DFT results

[DFT-r2SCAN] La2CoCuGa [P21/m]: worst-axis resistivity scaling figure of merit ρ0 × λ = 50.5 ×10⁻¹⁶ Ω m²
[DFT-r2SCAN] La6C2NS3 [C2/m]: worst-axis resistivity scaling figure of merit ρ0 × λ = 40.8 ×10⁻¹⁶ Ω m²
[DFT-r2SCAN] Ca3LaSi8 [P-4m2]: worst-axis resistivity scaling figure of merit ρ0 × λ = 57.6 ×10⁻¹⁶ Ω m²
[DFT-r2SCAN] La2Pt4InSi3 [P-4m2]: worst-axis resistivity scaling figure of merit ρ0 × λ = 56.2 ×10⁻¹⁶ Ω m²